DFT results

formula	space group	system	functional	result	observed
Ba3Ca5Si4	Pm	-	r²SCAN	crystallographic density D$_x$ 3.15 g/cm³; E$_{coh}$ per atom 3.46 eV per atom	-
PdPS	Pbcn	-	r2SCAN+rVV10	crystallographic density D$_x$ 5.18 g/cm³; decomposition energy ΔE$_d$ (compound minus competing phases) -60 meV per atom; E$_{coh}$ per atom 4.20 eV per atom	density 5.13 g/cm³ (single crystal, directly measured)
RbCuCoO$_2$	P2$_1$	-	r2SCAN+U	crystallographic density D$_x$ 4.15 g/cm³; decomposition energy ΔE$_d$ (compound minus competing phases) 99 meV per atom	-
NiAgZnBi$_2$	P4/nmm	-	r2SCAN+rVV10	crystallographic density D$_x$ 10.67 g/cm³; decomposition energy ΔE$_d$ (compound minus competing phases) 156 meV per atom; E$_{coh}$ per atom 2.92 eV per atom; density of states at the Fermi energy 0.39 per eV per atom	-
W$_7$Sb$_8$	Pmna	ISPIN = 1	r2SCAN+rVV10	crystallographic density D$_x$ 10.73 g/cm³; E$_{coh}$ per atom 5.30 eV per atom; density of states at the Fermi energy 0.40 per eV per atom	-
FeRhAl2	P4/mmm	-	r²SCAN	crystallographic density D$_x$ 6.84 g/cm³; decomposition energy ΔE$_d$ (compound minus competing phases) 34 meV per atom; E$_{coh}$ per atom 4.99 eV per atom; density of states at the Fermi energy 0.17 per eV per atom	-
TiTaBi$_2$	Cm	-	r2SCAN+rVV10	crystallographic density D$_x$ 11.94 g/cm³; decomposition energy ΔE$_d$ (compound minus competing phases) 40 meV per atom; E$_{coh}$ per atom 4.70 eV per atom; density of states at the Fermi energy 0.56 per eV per atom	-
Ag4Cu5O10	P-1	-	r²SCAN	crystallographic density D$_x$ 6.49 g/cm³; decomposition energy ΔE$_d$ (compound minus competing phases) 44 meV per atom; density of states at the Fermi energy 0.39 per eV per atom	-
MgSnSe	P4/nmm	-	r2SCAN+rVV10	crystallographic density D$_x$ 5.41 g/cm³; decomposition energy ΔE$_d$ (compound minus competing phases) 81 meV per atom; E$_{coh}$ per atom 3.56 eV per atom; density of states at the Fermi energy 0.15 per eV per atom	-
SrAg$_5$Bi$_3$	P-3	-	r²SCAN	crystallographic density D$_x$ 8.69 g/cm³; decomposition energy ΔE$_d$ (compound minus competing phases) 91 meV per atom; E$_{coh}$ per atom 2.70 eV per atom; density of states at the Fermi energy 0.16 per eV per atom	-
BeSnBi$_2$	P3m1	-	r2SCAN+rVV10	crystallographic density D$_x$ 7.93 g/cm³; decomposition energy ΔE$_d$ (compound minus competing phases) 97 meV per atom; E$_{coh}$ per atom 3.01 eV per atom; density of states at the Fermi energy 0.14 per eV per atom	-
ReN	F-43m	-	r²SCAN	crystallographic density D$_x$ 13.80 g/cm³; E$_{coh}$ per atom 5.71 eV per atom; density of states at the Fermi energy 0.784 per eV per atom	-